C10H22CoN4O16P4 in P-1 by r2SCAN+U+rVV10 → electrons per atom (filled shells, C 2p) 2.7, band centre from the valence band top (filled shells, C 2p) -5.54 eV, electrons per atom (filled shells, P 3p) 1.3, band centre from the valence band top (filled shells, P 3p) -5.94 eV, electrons per atom (filled shells, O 2p) 5.0, band centre from the valence band top (filled shells, O 2p) -3.84 eV
NH4CaCl3 in Pmc2_1 by r²SCAN → distance to the next valence band 0.01 eV
Mg2CdS3 in Fdd2 by r2SCAN shifted to the HSE06 gap → refractive index at 589 nm (along a) 2.15, refractive index at 589 nm (along b) 2.15, refractive index at 589 nm (along c) 2.14
AgNi2F6 in P42/mnm by r2SCAN+U → mean spins with what they induce (Ag) 1 μB, mean spins with what they induce (Ni) 2 μB
Rb2Co(SeO4)2·6H2O Tutton's salt by r2SCAN+U → electrons per atom (filled shells, Se 4p) 1.4, band centre from the valence band top (filled shells, Se 4p) -5.77 eV, electrons per atom (filled shells, O 2p) 5.0, band centre from the valence band top (filled shells, O 2p) -3.49 eV
Sc3Ni8Pd in R3m by r²SCAN → volume 13.0 Å³ per atom
LiSrCrF6 in P312 by r2SCAN+U → effective density of valence states at 300 K 2.2e+21 per cm³, distance to the next valence band of its spin 0.00 eV, distance to the valence top of the other spin 2.38 eV
VWB2 in Pmc2_1 by r²SCAN → colour CIELAB (L*) 78, colour CIELAB (a*) 1, colour CIELAB (b*) 5, colour CIELAB (C*) 6